niobium indium sulfide (Nb₆InS₈) [P3], neutral Vac_S (site 2 of 4), 30-atom cell / hybrid DFT (HSE06) / density of states within about 0.4 eV of the Fermi level: 0.235 states/eV per atom